First-principles data

compound & space group & system & functional & change in total relaxation volume on association of the two defects [Å³] & maximum displacement d$_{max}$ of the host atoms [angstrom] & Bader charge on Ru [e] & d$_{min}$(Ru-Mo) [angstrom] & off-center displacement of Ru [angstrom] & Bader charge on N [e] \\
\hline
Mo & Im-3m & pair of substitutional ruthenium (replacing molybdenum) and interstitial nitrogen atoms, 108-site supercell, pair separation 4.84 Å, 1 common host neighbor, N coordinated by 6 Mo & DFT-r2SCAN & -0.4 & 0.41 & -0.81 & 2.68 & 0.15 & -1.51 \\